In the lab, Ga2O3 (C2/m) shows a formation enthalpy of -1080 kJ/mol (298 K). alpha-gallium sesquioxide was studied in GGA-PBE (remark: doubtful: it includes the strain energy of another functional's geometry), where its energy of formation equals -1.78 eV per atom.
Ga3AlN3P (P3m1) was studied in PBE+D3 (remark: doubtful: it includes the strain energy of another functional's geometry), where its energy of formation equals -0.57 eV per atom.
Within GGA-PBE, HfTaNbC3 (P3m1) is found to have an energy of formation of -0.78 eV per atom.
Within WC, YGa2N3 (Immm) is found to have an energy of formation of -0.64 eV per atom.
Within GGA-PBEsol, CaZn2Si2 (Imm2) is found to have an energy of formation of -0.27 eV per atom.
Within r²SCAN, IrRu2NiAl4 (Pmm2) (remark: doubtful: it includes the strain energy of another functional's geometry) is found to have an energy of formation of -0.86 eV per atom.
HgCd2Te3 (P3m1) was studied in PBE+D3, where its energy of formation equals -0.32 eV per atom.
Within DFT-LDA, barium metagermanate (P6_3mc) (remark: doubtful: it includes the strain energy of another functional's geometry) is found to have an energy of formation of -2.52 eV per atom.
Ga5Bi (R-3m) was studied in GGA-PBEsol (remark: doubtful: it includes the strain energy of another functional's geometry), where its energy of formation equals 0.08 eV per atom.
Within GGA-PBE, BAlSb2 (R3m) is found to have an energy of formation of 0.30 eV per atom.
Within GGA-PBE, GeScInSe4 (I-4m2) is found to have an energy of formation of -0.73 eV per atom.
ZrHf5C6 (C2/m) was studied in GGA-PBEsol (remark: doubtful: it includes the strain energy of another functional's geometry), where its energy of formation equals -0.99 eV per atom.